compound & space group & case & theory & remark & result \\
\hline
monoclinic hafnium oxide & P2$_1$/c & Fe at an interstitial site, net spin moment: 4 μB for charge +2, 3 μB for charge +1 & DFT-HSE06 & such energies were too low in their lab check & vertical emission energy for radiative electron capture at charge state +2 1.33 eV; vertical defect-to-conduction-band transition energy, initial charge +1 3.20 eV \\
NH$_3$ on NH/Rh(211) at a precoverage of 9.4 NH/nm² & - & A = 1.07 nm² & optB88-vdW//rev-vdW-DF2 & the same calculation in rev-vdW-DF2 missed its lab check on clean surfaces; it binds differently on the clean surface & adsorption energy penalty vs. the clean surface (positive = weaker binding) 0.64 eV \\